TiWCN [I41md] by PBEsol+DMFT → largest lasting moment of a d shell in the paramagnet 0.053 μB, largest instantaneous moment of a d shell 1.487 μB, mass enhancement of the quasiparticles 1.063